Simulation summary

1. monoclinic ordered Ge3Sn0.5Si1.5C3 in #6: PET-OMat-S+D3(BJ) (machine-learned potential) compression modulus 140 GPa
2. Al4P2BiAs in I-4: DFT (r2SCAN) compression modulus 73 GPa
3. rhombohedral Ir3 Nb1 in #166: DFT (PBEsol) compression modulus 346 GPa
4. monoclinic As1 Ge1 P1 Zn1 in #9: DFT (PBEsol) compression modulus 76 GPa
5. Ca4Sb2N in I4/mmm: PET-OMAD-S (machine-learned potential) compression modulus 48 GPa
6. HfNbVMoO6 in R3: SevenNet-0 (machine-learned potential) compression modulus 136 GPa
7. monoclinic Mo5 Nb2 Ta1 W1 in #8: PET-OMat-S (machine-learned potential) compression modulus 232 GPa
8. W3Mo2S5Se5 in Cm: MACE-MPA-0+D3(BJ) (machine-learned potential) compression modulus 66 GPa
9. monoclinic Hg1 Pb5 Te6 in #12: PET-MAD-S 1.6 (machine-learned potential) compression modulus 38 GPa
10. Zr2Ta3Si4 in P21/c: DFT (PBEsol) compression modulus 191 GPa
11. monoclinic As1 P5 Y6 in #12: DFT (PBEsol) compression modulus 90 GPa
12. rhombohedral P1 Te1 Y2 in #166: hybrid DFT (HSE06) compression modulus 77 GPa
13. tetragonal Ca1 F4 Mg1 in #109: DFT (r2SCAN) compression modulus 83 GPa
14. monoclinic Al1 In1 S3 in #12: rVV10 compression modulus 32 GPa
15. BaLa2SnO6 in P21/c: DFT (PBEsol) compression modulus 103 GPa
16. Co2BiO6 in P-31m: PET-OMat-S (machine-learned potential) compression modulus 123 GPa